First-principles data

When SnCl2·2H2O (P21/c) is calculated with r²SCAN+rVV10, the rms displacement along one axis at 298 K (Sn) is 0.153 Å, the rms displacement along one axis at 298 K (O) is 0.152 Å, the rms displacement along one axis at 298 K (H) is 0.202 Å and the rms displacement along one axis at 298 K (Cl) is 0.163 Å.
We ran r²SCAN on CsCa(CO3)F (P-62m, No. 189) and found that its rms displacement along one axis at 298 K (Cs) is 0.111 Å, its rms displacement along one axis at 298 K (Ca) is 0.089 Å, its rms displacement along one axis at 298 K (C) is 0.093 Å, its rms displacement along one axis at 298 K (O) is 0.117 Å and its rms displacement along one axis at 298 K (F) is 0.132 Å.
When AuAlS2 (R-3m, No. 166) is calculated with r²SCAN, the rms displacement along one axis at 298 K (Au) is 0.123 Å, the rms displacement along one axis at 298 K (Al) is 0.087 Å and the rms displacement along one axis at 298 K (S) is 0.081 Å.
When CoB2O4 (C2/c, No. 15) is calculated with r²SCAN+U, the rms displacement along one axis at 298 K (Co) is 0.067 Å, the rms displacement along one axis at 298 K (B) is 0.061 Å and the rms displacement along one axis at 298 K (O) is 0.062 Å.